HSE06 run on Nb2AlLi7O10 [P-1, triclinic] finished: computed energy band gap = 5.37 eV
r2SCAN run on Nb2CBi [P-3m1, trigonal] finished: computed energy band gap = 0.00 eV